* Mn$_{2}$HgCd (I4/mmm, tetragonal): DFT (r2SCAN) shear modulus 28 GPa, Young's modulus of elasticity 76 GPa